First-principles data

HSE06@PBE run on rhombohedral CdZnGe2O6 (R3, No. 146) finished: theoretical band gap = 3.62 eV
DFT-PBEsol run on trigonal Sr3ZrTi2O9 (P-3m1, No. 164), biaxially strained by -0.75% in the (11-20) plane finished: theoretical band gap = 2.16 eV
HSE06@PBE run on wurtzite MgO (P63mc) finished: theoretical band gap = 5.07 eV; vs experiment: MgO (phase not stated): band gap 7.8 eV (bulk value, approximate)
PW91 run on tetragonal RuRh4Al5 (P4/m, No. 83) finished: theoretical band gap = 0.00 eV
LAK run on 1T-HfS2 (P-3m1) finished: theoretical band gap = 1.40 eV; vs experiment: band gap 1.96 eV (n-type)
r2SCAN+D3(BJ) run on trigonal BAl3P2As2 (P3m1, No. 156) finished: theoretical band gap = 0.98 eV
DFT-PBEsol run on orthorhombic SnSiO4 (Cmmm, No. 65), biaxially strained by +0.8% in the (001) plane finished: theoretical band gap = 2.02 eV
HSEsol run on Mg2AsCl (R3m), +2.25% uniaxial strain along [0001], other dimensions held finished: theoretical band gap = 0.54 eV
HSE06@PBE run on cubic SnSi7 (P-43m, No. 215), +1% uniaxial deformation along [110] finished: theoretical band gap = 0.68 eV
DFT-PBEsol run on tetragonal Th2Ag (I4/mcm, No. 140), lattice parameters set to Th2In values finished: theoretical band gap = 0.00 eV; vs experiment: unstrained Th2Ag (I4/mcm): band gap 0 eV (a metal, no gap)
HSE06@PBE run on orthorhombic ditantalum pentoxide (Cmmm, No. 65), +1% biaxial strain in (100), no Poisson relaxation finished: theoretical band gap = 3.95 eV; vs experiment: unstrained Ta2O5 (phase not stated): band gap 4.2 eV (300 K)
DFT-PBEsol run on hexagonal Sb2InP3 (P-6m2, No. 187) finished: theoretical band gap = 0.00 eV